* (Al₂O₃)₀.₃₆(SiO₂)₀.₄₅₆(Y₂O₃)₀.₁₁(CaO)₀.₀₇₄ glass: r²SCAN (remark: a learned potential made the glass) dielectric constant κ (static) 8.65
* Si₁₈Sb₁₉Te₆₃ glass: r²SCAN (remark: a learned potential made the glass) dielectric constant κ (static) 19.9
* (Bi₂O₃)₀.₃₇₉(PbO)₀.₆₂₁ glass: r2SCAN with HSE06's shift (remark: a learned potential made the glass) theoretical optical gap E_opt from Tauc extrapolation 2.85 eV, refractive index at 633 nm 2.347
* amorphous Ge5Se59Te36: r2SCAN+rVV10 (remark: a learned potential made the glass) material density 4.852 g/cm3, tensile modulus 15.4 GPa, mean coordination number 2.18, bond length (mean) 2.538 Å, per-atom formation energy 0.0591 eV atom⁻¹
* (ZrO₂)₀.₄₈₄(ZnO)₀.₃₁₆(HfO₂)₀.₁₄₇(Ta₂O₅)₀.₀₅₃ glass: r²SCAN (remark: a learned potential made the glass) dielectric constant κ (static) 21.6
* Ge₃₂Te₁₆Se₅₂ glass: r²SCAN (remark: a learned potential made the glass) dielectric constant κ (static) 11.4
* (In₂O₃)₀.₃₃₃(MgO)₀.₄(ZnO)₀.₂₆₇ glass: r²SCAN (remark: a learned potential made the glass) dielectric constant κ (static) 14.3
* amorphous Nb32Pb30Si7Te31 oxide: r²SCAN (remark: a learned potential made the glass) dielectric constant κ (static) 23.1
* (HfO₂)₀.₆₇₄(Y₂O₃)₀.₁₆₃(ZrO₂)₀.₁₆₃ glass: r²SCAN (remark: a learned potential made the glass) dielectric constant κ (static) 18.8
* (SnO₂)₀.₈₁₉(Ga₂O₃)₀.₀₆₄(SiO₂)₀.₁₁₇ glass: r²SCAN (remark: a learned potential made the glass) dielectric constant κ (static) 13.3
* (La₂O₃)₀.₆₁(Y₂O₃)₀.₃₉ glass: r2SCAN+rVV10 (remark: a learned potential made the glass) material density 5.746 g/cm3, tensile modulus 81.1 GPa, ⟨CN_cation⟩ 6.09, bond length (mean) 2.379 Å, per-atom formation energy -3.70 eV atom⁻¹
* Al₀.₅Mg₀.₂₅Zr₀.₁₆Si₀.₀₉O₁.₁₈₆N₀.₂₀₉ glass: r2SCAN+rVV10 (remark: a learned potential made the glass) material density 3.502 g/cm3, tensile modulus 136 GPa, ⟨CN_cation⟩ 4.68, bond length (mean) 1.922 Å, per-atom formation energy -2.89 eV atom⁻¹
* non-crystalline Ga$_2$O$_3$-In$_2$O$_3$-SnO$_2$ (molar ratio 38.7:22.6:38.7): r2SCAN+rVV10 (remark: a learned potential made the glass) material density 6.205 g/cm3, tensile modulus 118 GPa, ⟨CN_cation⟩ 5.22, bond length (mean) 2.023 Å, per-atom formation energy -1.88 eV atom⁻¹
* amorphous Si45Se55: r2SCAN+rVV10 (remark: a learned potential made the glass) material density 3.174 g/cm3, tensile modulus 23.5 GPa, mean coordination number 2.90, bond length (mean) 2.312 Å, per-atom formation energy -0.287 eV atom⁻¹
* Al₂₇Ta₂₇W₂₇Cu₁₉ glass: r²SCAN (remark: a learned potential made the glass) material density 12.45 g/cm3, mean coordination number 12.3, bond length (mean) 2.813 Å, per-atom formation energy 0.0815 eV atom⁻¹
* amorphous Si77Ba23 oxide: r2SCAN+rVV10 (remark: a learned potential made the glass) material density 3.149 g/cm3, tensile modulus 54.6 GPa, ⟨CN_cation⟩ 4.70, bond length (mean) 2.034 Å, per-atom formation energy -3.08 eV atom⁻¹